Computed values

When an O atom (bonded to 2 Ga at 1.83 to 1.86 Å) in amorphous oxide of Ga and Zn in the atomic ratio 2:1 (defect-free quenched configuration #6) is calculated with r2SCAN meta-GGA (remark: such values missed their lab check; a learned potential made the glass), the quadrupole coupling C_Q of ¹⁷O is -3.78 MHz and the field-gradient asymmetry η is 0.86.
We ran PBEsol + non-self-consistent spin-orbit coupling on rescaled r2SCAN geometries on a freestanding 0.58-nm-diameter nanowire oriented along the [2$\bar{1}$$\bar{1}$0] direction of intermetallic Pt$_2$Al$_3$ (P$\bar{3}$m1) (7-atom Al$_4$Pt$_3$ repeat unit, axial transport at 300 K) (remark: not checked against measurements; functionals differ widely on its moments) and found that its ballistic conductance is 3.46 G₀, its ballistic conductance per cross-sectional area is 1.02 ×10¹⁵ S/m², its ratio to the bulk's ballistic conductance per area is 2.12 and its ratio to the bulk's conductivity (at the same constant relaxation time) is 1.12.
We ran PBEsol on rescaled r2SCAN geometries on Cl diffusing interstitially in palladium silicide (Pd$_2$Si) (P$\bar{6}$2m) (along the migration path, Cl displaces a host Pd atom and occupies its site) (remark: not checked against measurements; the whole cell distorts at a saddle, so it may depend much on the cell's size; the small cell strains the saddle, raising its energy; one hop wasn't confirmed by a DFT saddle, so a barrier may be higher; a lower path may have been missed) and found that its migration barrier for diffusion in three dimensions (without zero-point energy) is 2.28 eV and its migration barrier for diffusion in three dimensions (with zero-point energy from r2SCAN) is 2.28 eV.
We ran binary-encounter-Bethe (BEB) theory on G0W0 levels//ωB97X-D3(BJ) on gaseous Si(OH) (name: hydroxosilicon) (remark: not checked against measurements) and found that its total electron-impact ionization cross section at 8 eV is 0.205 Å², its total electron-impact ionization cross section at 10 eV is 0.649 Å², its total electron-impact ionization cross section at 12 eV is 1.06 Å², its total electron-impact ionization cross section at 15 eV is 1.85 Å², its total electron-impact ionization cross section at 20 eV is 3.11 Å² and its total electron-impact ionization cross section at 30 eV is 4.67 Å².